r2SCAN on HSE06 geometries predicts that a sodium atom occupying an indium lattice site in bixbyite diindium trioxide (Ia-3) (charge -1, spin 1/2, on the In site with 6 O at a mean 2.18 Å, about C1 symmetry, nucleus: In with 6 O at 2.08 to 2.40 Å, 2.4 Å from the atom with the most spin) (remark: this charge is never the stable one) has a quadrupole coupling eQVzz/h of ¹¹⁵In of 117 MHz and a net spin on the atom (in its Voronoi cell) of -0.006 electrons.